## CeLaS2F2 (space group P4mm)
r2SCAN shifted to the HSE06 gap results
n∞: 2.18
clamped-ion dielectric permittivity ε(∞): 4.75
n at 589 nm: 2.30
long-wavelength birefringence: 0.155
birefringence (λ = 589 nm): 0.315
photon energy hν at the 1 per micron onset of direct absorption: 2.19 eV

## CdLiNaBr4 (space group Imma)
r2SCAN+rVV10 shifted to the HSE06 gap results
n∞: 1.82
clamped-ion dielectric permittivity ε(∞): 3.31
n at 589 nm: 1.86
long-wavelength birefringence: 0.024
birefringence (λ = 589 nm): 0.027
V-number: 29

## K2CeEr2S6 (space group C2/m)
r2SCAN+rVV10 shifted to the HSE06 gap results
n∞: 2.19
clamped-ion dielectric permittivity ε(∞): 4.78
n at 589 nm: 2.34
long-wavelength birefringence: 0.213
birefringence (λ = 589 nm): 0.311
photon energy hν at the 1 per micron onset of direct absorption: 2.74 eV

## Rb2Al2O9As2 (space group P-1)
r2SCAN shifted to the HSE06 gap results
n∞: 1.58
clamped-ion dielectric permittivity ε(∞): 2.49
n at 589 nm: 1.59
long-wavelength birefringence: 0.030
birefringence (λ = 589 nm): 0.031
V-number: 61

## FeBiBa2O6 (space group Fm-3m)
r2SCAN+U shifted to the HSE06 gap results
n∞: 2.41
clamped-ion dielectric permittivity ε(∞): 5.80
n at 589 nm: 2.78
photon energy hν at the 1 per micron onset of direct absorption: 2.18 eV
calculated absorption edge offset above Eg: 1.06 eV
photon energy hν at the 10 per micron onset of direct absorption: 2.49 eV

## P4O7S (space group P-1)
r2SCAN+rVV10 shifted to the HSE06 gap results
n∞: 1.77
clamped-ion dielectric permittivity ε(∞): 3.14
n at 589 nm: 1.80
long-wavelength birefringence: 0.184
birefringence (λ = 589 nm): 0.205
V-number: 35

## La4O4Se3 (space group Amm2)
r2SCAN shifted to the HSE06 gap results
n∞: 2.62
clamped-ion dielectric permittivity ε(∞): 6.87
n at 589 nm: 3.27
long-wavelength birefringence: 0.973
birefringence (λ = 589 nm): 2.250
photon energy hν at the 1 per micron onset of direct absorption: 2.28 eV

## BaCeAgS3 (space group Cmcm)
r2SCAN+rVV10 shifted to the HSE06 gap results
n∞: 2.23
clamped-ion dielectric permittivity ε(∞): 4.97
n at 589 nm: 2.30
long-wavelength birefringence: 0.061
birefringence (λ = 589 nm): 0.069
V-number: 24

## RbBF4 (space group Pnma)
r2SCAN shifted to the HSE06 gap results
n∞: 1.36
clamped-ion dielectric permittivity ε(∞): 1.85
n at 589 nm: 1.36
long-wavelength birefringence: 0.002
birefringence (λ = 589 nm): 0.002
V-number: 140
experiment: refractive index = 1.333 (at 589 nm)

## AlCuSrS3 (space group P2_1/m)
r2SCAN shifted to the HSE06 gap results
n∞: 2.42
clamped-ion dielectric permittivity ε(∞): 5.87
n at 589 nm: 2.56
long-wavelength birefringence: 0.075
birefringence (λ = 589 nm): 0.117
photon energy hν at the 1 per micron onset of direct absorption: 2.37 eV

## WLiRbS4 (space group P2_1/m)
r2SCAN+rVV10 shifted to the HSE06 gap results
n∞: 2.25
clamped-ion dielectric permittivity ε(∞): 5.06
n at 589 nm: 2.44
long-wavelength birefringence: 0.087
birefringence (λ = 589 nm): 0.143
photon energy hν at the 1 per micron onset of direct absorption: 2.74 eV

## parabrandtite (Ca2Mn(AsO4)2·2H2O)
r2SCAN+U shifted to the HSE06 gap results
n∞: 1.72
clamped-ion dielectric permittivity ε(∞): 2.95
n at 589 nm: 1.74
long-wavelength birefringence: 0.015
birefringence (λ = 589 nm): 0.015
V-number: 53
experiment: refractive index = 1.721 (parabrandtite, at 589 nm, middle principal value)

## Np2CeRb3S6 (space group C2/m)
r2SCAN+rVV10 shifted to the HSE06 gap results
n∞: 2.25
clamped-ion dielectric permittivity ε(∞): 5.05
n at 589 nm: 2.62
long-wavelength birefringence: 0.337
birefringence (λ = 589 nm): 0.902
photon energy hν at the 1 per micron onset of direct absorption: 1.82 eV

## Np2BiNa3Se6 (space group C2/m)
r2SCAN+rVV10 shifted to the HSE06 gap results
n∞: 2.55
clamped-ion dielectric permittivity ε(∞): 6.51
n at 589 nm: 2.79
long-wavelength birefringence: 0.266
birefringence (λ = 589 nm): 0.456
photon energy hν at the 1 per micron onset of direct absorption: 2.54 eV

## C19H14Cl2O2 (space group P-1)
r2SCAN+rVV10 shifted to the HSE06 gap results
n∞: 1.79
clamped-ion dielectric permittivity ε(∞): 3.20
n at 589 nm: 1.83
long-wavelength birefringence: 0.256
birefringence (λ = 589 nm): 0.285
V-number: 24

## Cu2BaSe2 (space group Fddd)
r2SCAN shifted to the HSE06 gap results
n∞: 2.85
clamped-ion dielectric permittivity ε(∞): 8.14
n at 589 nm: 3.45
long-wavelength birefringence: 0.202
birefringence (λ = 589 nm): 0.621
photon energy hν at the 1 per micron onset of direct absorption: 1.73 eV

## NaK2Sb (space group P6_3/mmc)
r2SCAN+rVV10 shifted to the HSE06 gap results
n∞: 2.53
clamped-ion dielectric permittivity ε(∞): 6.42
n at 589 nm: 3.37
long-wavelength birefringence: 0.052
birefringence (λ = 589 nm): 0.021
photon energy hν at the 1 per micron onset of direct absorption: 1.17 eV

## AuRbSe (space group Pmma)
r2SCAN+rVV10 shifted to the HSE06 gap results
n∞: 2.39
clamped-ion dielectric permittivity ε(∞): 5.69
n at 589 nm: 2.86
long-wavelength birefringence: 0.763
birefringence (λ = 589 nm): 1.664
photon energy hν at the 1 per micron onset of direct absorption: 2.16 eV

## InSeO3F (space group P2_1/m)
r2SCAN shifted to the HSE06 gap results
n∞: 1.76
clamped-ion dielectric permittivity ε(∞): 3.11
n at 589 nm: 1.79
long-wavelength birefringence: 0.193
birefringence (λ = 589 nm): 0.209
V-number: 38

## BeZn3Te4 (space group P-43m)
r2SCAN shifted to the HSE06 gap + SOC results
n∞: 2.69
clamped-ion dielectric permittivity ε(∞): 7.26
n at 589 nm: 2.93
photon energy hν at the 1 per micron onset of direct absorption: 2.62 eV
calculated absorption edge offset above Eg: 0.11 eV
photon energy hν at the 10 per micron onset of direct absorption: 3.39 eV

## AlRb3P2 (space group Ibam)
r2SCAN+rVV10 shifted to the HSE06 gap results
n∞: 2.40
clamped-ion dielectric permittivity ε(∞): 5.77
n at 589 nm: 2.86
long-wavelength birefringence: 0.110
birefringence (λ = 589 nm): 0.275
photon energy hν at the 1 per micron onset of direct absorption: 1.81 eV

## Np2AcRb3O9 (space group P-3m1)
r2SCAN shifted to the HSE06 gap results
n∞: 2.04
clamped-ion dielectric permittivity ε(∞): 4.16
n at 589 nm: 2.11
long-wavelength birefringence: 0.000
birefringence (λ = 589 nm): 0.000
V-number: 21

## PuMg4N5 (space group I4/m)
r2SCAN shifted to the HSE06 gap results
n∞: 2.75
clamped-ion dielectric permittivity ε(∞): 7.54
n at 589 nm: 3.10
long-wavelength birefringence: 0.102
birefringence (λ = 589 nm): 0.017
photon energy hν at the 1 per micron onset of direct absorption: 2.46 eV

## NpTlLiCl5 (space group C2/c)
r2SCAN+rVV10 shifted to the HSE06 gap results
n∞: 1.74
clamped-ion dielectric permittivity ε(∞): 3.04
n at 589 nm: 1.77
long-wavelength birefringence: 0.061
birefringence (λ = 589 nm): 0.067
V-number: 37

## BaIn2ThTe4 (space group P2/m)
r2SCAN shifted to the HSE06 gap + SOC results
n∞: 3.18
clamped-ion dielectric permittivity ε(∞): 10.1
n at 589 nm: 3.84
long-wavelength birefringence: 0.301
birefringence (λ = 589 nm): 0.304
photon energy hν at the 1 per micron onset of direct absorption: 1.25 eV

## Ta3LiO8 (space group P2_1/c)
r2SCAN shifted to the HSE06 gap results
n∞: 2.11
clamped-ion dielectric permittivity ε(∞): 4.46
n at 589 nm: 2.16
long-wavelength birefringence: 0.065
birefringence (λ = 589 nm): 0.070
V-number: 32

## NdNaSiS4 (space group P2_1/m)
r2SCAN shifted to the HSE06 gap results
n∞: 2.21
clamped-ion dielectric permittivity ε(∞): 4.89
n at 589 nm: 2.30
long-wavelength birefringence: 0.065
birefringence (λ = 589 nm): 0.078
V-number: 19

## Sc3PtLi3O8 (space group R-3m)
r2SCAN shifted to the HSE06 gap results
n∞: 2.02
clamped-ion dielectric permittivity ε(∞): 4.08
n at 589 nm: 2.06
long-wavelength birefringence: 0.161
birefringence (λ = 589 nm): 0.176
V-number: 33

## GaN
r2SCAN shifted to the HSE06 gap results
n∞: 2.22
clamped-ion dielectric permittivity ε(∞): 4.94
n at 589 nm: 2.29
long-wavelength birefringence: 0.026
birefringence (λ = 589 nm): 0.030
V-number: 22
experiment: refractive index = 2.4 (hexagonal), electronic permittivity = 5.5

## C3H10N2O5 (space group Pna2_1)
r2SCAN+rVV10 shifted to the HSE06 gap results
n∞: 1.58
clamped-ion dielectric permittivity ε(∞): 2.49
n at 589 nm: 1.59
long-wavelength birefringence: 0.136
birefringence (λ = 589 nm): 0.143
V-number: 60

## W3La2O12 (space group C2/c)
r2SCAN shifted to the HSE06 gap results
n∞: 1.98
clamped-ion dielectric permittivity ε(∞): 3.92
n at 589 nm: 2.02
long-wavelength birefringence: 0.052
birefringence (λ = 589 nm): 0.056
V-number: 34

## K2SbBr5 (space group C2)
r2SCAN+rVV10 shifted to the HSE06 gap results
n∞: 1.89
clamped-ion dielectric permittivity ε(∞): 3.59
n at 589 nm: 2.07
long-wavelength birefringence: 0.024
birefringence (λ = 589 nm): 0.230
photon energy hν at the 1 per micron onset of direct absorption: 2.36 eV